First-principles data

GGA-PBE run on rhombohedral LiSbTe2 [R-3m] finished: effective mass of electrons = 0.15 m0
GGA-PBEsol run on rock-salt CaSe finished: effective mass of electrons = 0.37 m0
LDA run on B3 ZnO, +2.4% uniaxial strain along [110], other dimensions held finished: effective mass of electrons = 0.12 m0 [measured: unstrained ZnO (P63mc): electron mass = 0.23 m_e (single crystal, bare mass, nearly isotropic, cyclotron resonance)]
GGA-PBE run on B1 SrTe, +2.4% biaxial strain in the (110) plane (remark: doubtful) finished: effective mass of electrons = 0.37 m0
r²SCAN run on tetragonal BAlP2 [P-4m2] finished: effective mass of electrons = 0.46 m0
GGA-PBEsol run on hexagonal AgAlO2 [P63/mmc] finished: effective mass of electrons = 0.50 m0
GGA-PBE run on CdTe, -1% uniaxial strain along [111] finished: effective mass of electrons = 0.06 m0 [measured: unstrained CdTe (zincblende, F-43m): electron mass = 0.1 m_e]
GFN1-xTB (tight binding) run on w-BAs finished: effective mass of electrons = 0.51 m0
SCAN run on NaNCO [R3m] finished: effective mass of electrons = 0.62 m0
rSCAN run on rhombohedral ordered Ga0.5Al0.5N [R3m] finished: effective mass of electrons = 0.24 m0
GGA-PBE run on tetragonal ordered Sc0.25In0.25Al0.5N [P4mm] finished: effective mass of electrons = 0.30 m0
LAK run on tetragonal GaBP2 [P-4m2] finished: effective mass of electrons = 0.27 m0